- the gas-phase dissociation acnac → CH3NCCHC(O)CH3 + CH3, parent molecule: the neutral radical of the 4-methylamino-3-penten-2-onato ligand: B2GP-PLYP-D3(BJ)//ωB97X-D3(BJ) (remark: not checked against measurements) energy required to break the bond at T = 0 K 1.39 eV
- gas-phase dissociation Hnacnac → CH3NC(CH3)CHC(CH3)NH + CH3, parent molecule: N,N'-dimethyl-2,4-pentanediimine (enamine): PBE0-D3(BJ)//ωB97X-D3(BJ) (remark: not checked against measurements) energy required to break the bond at T = 0 K 3.12 eV
- Sc(SH)2 → Sc(SH) + SH (gas phase): PBE0-D3(BJ)//ωB97X-D3(BJ) (remark: not checked against measurements; a ground state's spin is unsure) energy required to break the bond at T = 0 K 3.84 eV
- gas-phase dissociation PdCpF → PdCp + F: r²SCAN-D4//ωB97X-D3(BJ) (remark: not checked against measurements; a ground state's spin is unsure; a structure keeps a stray imaginary mode) energy required to break the bond at T = 0 K 4.15 eV